rev-vdW-DF2 gives C34H20F4O2 (#2) (at 6 GPa) (remark: doubtful) a mean electron mass of 1.99 m_e.
rVV10 predicts that C6H6In2F2S4 (#2) (at 1 GPa) has a mean electron mass of 0.69 m_e.